When a neutral missing nitrogen atom (site 3 of 3) in In4N3P (space group P3m1, trigonal) (32-atom host supercell, chemical potentials taken from the elemental phases) is calculated with PET-MAD-S 1.6 (machine-learned potential), the formation energy is 1.3 eV.
When Ti substituting for Mn in a sheet of MnAsSe4 (25% Ti) is calculated with HISS (remark: doubtful: this k-mesh is coarse for a metal), the work function is 5.7 eV.